Calculated properties

Formula, Symmetry, System, Theory, Calculated band-gap energy [eV], expt.
Ge2Si5C5, "Cm, No. 8", -, DFT (r2SCAN), 0.00, -
2H-silicon carbide, "P63mc, No. 186", "(10-10)-oriented surface, 8.0 Å slab, dangling bonds saturated with H", optB88-vdW, 3.26, "bulk SiC (2H, P63mc): band gap = 3.2 eV"
VTaO5, "P21/m, No. 11", -, hybrid DFT (HSE06), 2.99, -
BaSrHfTiO6, Pmmm, -, DFT (PBE), 2.33, -
In2Sc2YN5, "Imm2, No. 44", "(0 1 0)-oriented surface, 4.6 Å slab", r²SCAN+rVV10, 1.35, -
HgCdTe2, "P3m1, No. 156", "(11-20)-oriented surface, 9.2 Å slab", DFT (r2SCAN), 1.46, -
Sr3P4, Fdd2, -, PBE+D3(BJ), 0.90, -
InCsI2, "P-3m1, No. 164", "(10-10)-oriented surface, 13.4 Å slab", DFT (PBEsol), 2.40, -
Zr2CO, "P4/mmm, No. 123", "(1 1 0)-oriented surface, 4.6 Å slab", DFT (PBEsol), 0.00, -
SnSi3, "Fmm2, No. 42", "(1 0 0)-oriented surface, 8.1 Å slab, dangling bonds saturated with H", HSE06@PBE, 1.75, -
AlGaIn2P4, "P3m1, No. 156", "(11-20)-oriented surface, 8.1 Å slab", DFT (PBEsol), 1.76, "bulk Al0.25Ga0.25In0.5P (alloy, F-43m): band gap = 2.25 eV (disordered alloy, at direct-indirect crossover composition)"
InGaSe2, P63mc, "sheet, 4 layers", DFT-LDA, 0.44, -
SrFCl, "P63/mmc, No. 194", -, GLLB-SC, 10.01, -
GaAl2Sc3N6, "C2/m, No. 12", -, DFT (PBEsol), 0.69, -
Y4P2SeS2, "P-42m, No. 111", -, DFT (PBEsol), 0.00, -
tantalum pentoxide, "Cmmm, No. 65", -, HSE06@PBE, 3.94, Ta2O5 (phase not stated): band gap = 4.0 eV (n-type)